First-principles data

According to B3LYP-D4/C-PCM, Si-C bond breaking by F⁻ in the water-solvated Si(OH)₃-CH₃ cluster model of a low-dielectric-constant organosilicate (no further explicit waters, etchant at 1 mol/L, associative path) (remark: this method missed its lab check; B3LYP-D4 and ωB97M-V disagree, so the saddle may be misplaced; with so few waters the barrier may be far off) has a Gibbs free energy increase at 25 °C between the two points that define the ωB97M-V barrier of 150.8 kJ mol⁻¹. According to B3LYP-D4/C-PCM, the aqueous cleavage of the Si-Ge bond of SiH2-Ge on an edge of a ten-atom cage cut from silicon and capped with H, as on a (100) face, with Si elsewhere (a cluster model of SiGe) by water (3 further explicit waters, in pure water, direct path with no adduct) (remark: this method missed its lab check; ωB97M-V's barriers for Ge and SiGe are far above those from measured etch rates) has a Gibbs free energy increase at 25 °C between the two points that define the ωB97M-V barrier of 100.4 kJ mol⁻¹. According to B3LYP-D4/C-PCM, NH₃-assisted hydrolysis of the Si–N bond in the silicon nitride cluster model Si(NH₂)(OH)₂-NHSiH₃ in aqueous solution (3 further explicit waters, etchant at 1 mol/L, associative path) (remark: this method missed its lab check; ωB97M-V's Si-N barriers are far below those from measured etch rates) has a Gibbs free energy increase at 25 °C between the two points that define the ωB97M-V barrier of 50.4 kJ mol⁻¹. At the B3LYP-D4/C-PCM level, the aqueous cleavage of the Ge-Ge bond of GeH3-GeH3 (a cluster model of germanium) by OH⁻ with N(CH3)4⁺ (3 further explicit waters, etchant at 1 mol/L, its parts already together, direct path with no adduct) (remark: this method missed its lab check; a structure keeps a stray imaginary mode; ωB97M-V's barriers for Ge and SiGe are far above those from measured etch rates) shows a Gibbs free energy increase at 25 °C between the two points that define the ωB97M-V barrier of 101.6 kJ mol⁻¹. At the B3LYP-D4/C-PCM level, the aqueous cleavage of the Ge-Si bond of Ge(OH)2-Si on an edge of a ten-atom cage cut from silicon and capped with H, as on a (100) face, with Si elsewhere (a cluster model of SiGe) by water (3 further explicit waters, in pure water, direct path with no adduct) (remark: this method missed its lab check; rough, as its top isn't a saddle; ωB97M-V's barriers for Ge and SiGe are far above those from measured etch rates) shows a Gibbs free energy increase at 25 °C between the two points that define the ωB97M-V barrier of 142.1 kJ mol⁻¹. At the B3LYP-D4/C-PCM level, the aqueous cleavage of the Si-O bond of Si(OH)3-OB(OH)2 (a cluster model of borosilicate glass) by HO2⁻ (keeping its O-O bond) (3 further explicit waters, etchant at 1 mol/L, associative path) (remark: this method missed its lab check) shows a Gibbs free energy increase at 25 °C between the two points that define the ωB97M-V barrier of 66.6 kJ mol⁻¹. At the B3LYP-D4/C-PCM level, the aqueous-phase reaction of H2O with SiF₃-SiH₂OH (Si cluster model) that breaks the Si-Si bond (3 further explicit waters, in pure water, associative path) (remark: this method missed its lab check) shows a Gibbs free energy increase at 25 °C between the two points that define the ωB97M-V barrier of 91.3 kJ mol⁻¹. At the B3LYP-D4/C-PCM level, the aqueous cleavage of the Si-O bond of SiF3-OSi(NH2)3 (a cluster model of silicon oxynitride) by water (helped by H3PO4) (3 further explicit waters, etchant at 1 mol/L, associative path) (remark: this method missed its lab check; another of the molecules may react from a side branch more easily) shows a Gibbs free energy increase at 25 °C between the two points that define the ωB97M-V barrier of 47.7 kJ mol⁻¹.